First-principles data

r²SCAN+rVV10 predicts that PbCu2SiS4 (P3_221, No. 154) has a volume of 19.7 Å³/atom.
r²SCAN gives LiCu3 (I4/mmm, No. 139) a volume of 11.6 Å³/atom.
r²SCAN+rVV10 predicts that BaCaBi3 (Imm2, No. 44) has an energy of formation of -0.81 eV/atom.
r²SCAN gives TiTa3N6 (P2_1/m, No. 11) a shear modulus of 134 GPa and a Young's modulus of 345 GPa.